Computed values

Compound & Symmetry & System & Functional & Remark & Result \\
\hline
Al$_{6}$Sc$_{2}$Y (10-10) & P6/mmm & 13.4 Å film & GGA-PBEsol & - & surface formation energy 1.4 J m⁻² \\
HfTaS2Te2 & P3m1, #156 & Te-site Br (next to 3 Ta), 12.5% Br & LDA & - & DOS within ~0.4 eV of E$_{F}$ 0.444 states/eV per atom \\
AlCu & - & (010) film, about 8 Å thick (on the ordered crystal's own axes) & MS0 & - & workfunction 4.6 eV \\
Li3TbBi2 & P-3m1 & (11-20) surface, 9.2 Å film & GGA-PBEsol & - & DOS within ~0.2 eV of E$_{F}$ 1.247 states/eV per atom; spin polarization ratio near the Fermi energy -89.48 %; max. atomic spin moment m$_{s}$ 5.813 μB \\
Mg2FeGa3 & Cmcm & (010) surface, 8.5 Å film & r²SCAN & - & net magnetic moment μ 0.4 Bohr magnetons per atom \\
SiGeC$_{2}$ & Cm & - & GFN1-xTB (tight binding) & doubtful: it includes the strain energy of another functional's geometry & mixing energy relative to SiC and GeC in the P63mc structure -87.99 meV per atom \\
MoYRa$_{2}$O$_{6}$ & Fm-3m & - & r²SCAN & - & DOS within ~0.4 eV of E$_{F}$ 0.416 states/eV per atom \\
AuSrBa$_{4}$ & P2$_{1}$/m & - & HSE & doubtful: it includes the strain energy of another functional's geometry & E$_{f}$ -0.2 eV atom⁻¹ \\
Ca3FeO4 & Pm-3m & - & rSCAN & doubtful: it includes the strain energy of another functional's geometry & mixing energy relative to CaO and FeO in the Fm-3m structure 105.4 meV per atom \\
BeZnTe2 & Pmc21 & neutral Zn-on-Te antisite (site 1 of 2), 32-atom cell & r²SCAN & - & calculated E$_{LUMO}$ − E$_{HOMO}$ 0.712 eV \\
L12 NbRu3 & Pm-3m & (311) surface, 5.8 Å film & LDA & - & DOS within ~0.2 eV of E$_{F}$ 1.310 states/eV per atom \\
RuW$_{2}$Se$_{4}$ & P-1 & - & PET-OMAD-S (machine-learned potential) & - & volume per atom 21 Å³/atom \\
Au$_{2}$RhIr$_{3}$La$_{4}$ & Cm & - & r²SCAN & - & mass density 11.53 g/cm^3; mean nearest-neighbor separation 2.795 Å; lattice constant a 8.082 Å; lattice constant b 7.997 Å; lattice parameter c 7.539 Å; lattice angle β of the conventional cell 105.5 degrees \\
PdCo$_{4}$Sc$_{5}$ (101) & P4/mmm & 9.1 Å film & HSE & - & workfunction 3.3 eV \\
TiCuGeSi & P4/nmm & - & HSE & - & DOS within ~0.4 eV of E$_{F}$ 0.374 states/eV per atom \\
Ni$_{5}$Pd$_{2}$Fe & Pbam & neutral V$_{\mathrm{Fe}}$, 32-atom cell & HSE & doubtful: the cells may be in different spin or electronic states, so their differences needn't come from the stated change & DOS within ~0.4 eV of E$_{F}$ 0.306 states/eV per atom; spin polarization ratio near the Fermi energy -37.89 %; total spin moment m$_{s}$ of the cell 31.09 μB \\